Simulation summary

## Ti substituting for one Ir atom at a depth of 2.3 Å in Al/Ir-terminated IrAl(110)
r²SCAN+rVV10 on rescaled rev-vdW-DF2 geometries results
remark: the same calculation in rev-vdW-DF2 missed its lab check on pure metals
substitution energy of Ti for Ir relative to bulk Ti and bulk Ir: 0.52 eV
impurity segregation energy, E(this site) − E(same site type 4.4 Å deep): -1.24 eV

## substitutional fluorine impurity on a host site 2.2 Å below the stepped (211) face of iridium
r²SCAN+rVV10 on rescaled rev-vdW-DF2 geometries results
remark: the same calculation in rev-vdW-DF2 missed its lab check on pure metals
substitution energy of F for Ir (F referenced to gas-phase HF minus ½ H2, Ir to solid Ir): 3.64 eV
impurity segregation energy, E(this site) − E(same site type 4.6 Å deep): -0.71 eV

## Ta in place of one Si atom 4.5 Å below the Si-terminated CoSi2(111) surface
RPBE on rescaled rev-vdW-DF2 geometries results
remark: the same calculation in rev-vdW-DF2 missed its lab check on pure metals; the thin clean slab is slightly more stable with its upper planes slid
substitution energy of Ta for Si relative to bulk Ta and bulk Si: 0.52 eV
impurity segregation energy, E(this site) − E(same site type 6.1 Å deep): 0.03 eV

## Cu in place of one Si atom 1.4 Å below the Si-terminated NiSi2(111) surface
r²SCAN+rVV10 on rescaled rev-vdW-DF2 geometries results
remark: the same calculation in rev-vdW-DF2 missed its lab check on pure metals
substitution energy of Cu for Si relative to bulk Cu and bulk Si: 0.24 eV
impurity segregation energy, E(this site) − E(same site type 4.6 Å deep): 0.52 eV

## Cu substituting for one Sc atom at a depth of 4.9 Å in Al/Sc-terminated Al3Sc(111)
BEEF-vdW on rescaled rev-vdW-DF2 geometries results
remark: the same calculation in rev-vdW-DF2 missed its lab check on pure metals
substitution energy of Cu for Sc relative to bulk Cu and bulk Sc: 2.48 eV

## rhodium in place of an tungsten atom in amorphous Ni55W45, mean over sites
PBEsol on r²SCAN geometries results
remark: not checked against measurements; a learned potential made the glass; only 1 site gave a value
E_sub (vs. bulk Rh and bulk W): -0.06 eV

## single O dopant replacing a host atom 2.2 Å under the Ta(110) surface, O relaxes off the site
r²SCAN+rVV10 on rescaled rev-vdW-DF2 geometries results
remark: the same calculation in rev-vdW-DF2 missed its lab check on pure metals
reaction energy for substituting O for Ta, consuming H2O(g) and releasing H2(g) and Ta(s): 0.42 eV
impurity segregation energy, E(this site) − E(same site type 4.6 Å deep): 0.07 eV

## F in place of one Ti atom 2.8 Å below the Si/Ti-terminated C54-TiSi2(131) surface, axes a < b < c, F relaxes off the site
r²SCAN+rVV10 on rescaled rev-vdW-DF2 geometries results
remark: the same calculation in rev-vdW-DF2 missed its lab check on pure metals; a host atom moved far off its site
substitution energy of F for Ti (F referenced to gas-phase HF minus ½ H2, Ti to solid Ti): 3.98 eV

## Mo in place of one Co atom 1.9 Å below the ferromagnetic Co(0001) surface
BEEF-vdW on rescaled rev-vdW-DF2 geometries results
remark: the same calculation in rev-vdW-DF2 missed its lab check on pure metals
E_sub (Mo from Mo(s), Co to FM Co(s)): 0.77 eV
impurity segregation energy, E(this site) − E(same site type 4.0 Å deep): -0.02 eV

## single Ti-for-Si substitution 4.5 Å deep in the Mo/Si-terminated (110) slab of tetragonal MoSi2
RPBE on rescaled rev-vdW-DF2 geometries results
remark: the same calculation in rev-vdW-DF2 missed its lab check on pure metals
substitution energy of Ti for Si relative to bulk Ti and bulk Si: 0.88 eV

## Mo on Ta's site in amorphous Cu50Ta50, mean over sites
RPBE on r²SCAN geometries results
remark: not checked against measurements; a learned potential made the glass; only 2 sites gave a value
E_sub (vs. bulk Mo and bulk Ta): 0.07 eV

## single B dopant replacing a host atom 2.1 Å under the Ru(0001) surface
rev-vdW-DF2 results
remark: this method missed its lab check on pure metals
substitution energy of B for Ru (B referenced to gas-phase BH3 minus 3/2 H2, Ru to solid Ru): 0.60 eV
impurity segregation energy, E(this site) − E(same site type 4.2 Å deep): -0.37 eV